Calculated properties

We ran r2SCAN meta-GGA on orthorhombic Au₃Ag₄Ca₃ (space group Pnma) and found that its V/N is 22.1 A^3/atom.
When rhombohedral Ti₂AlN₃ (space group R3m) is calculated with r2SCAN meta-GGA, the V/N is 9.8 A^3/atom.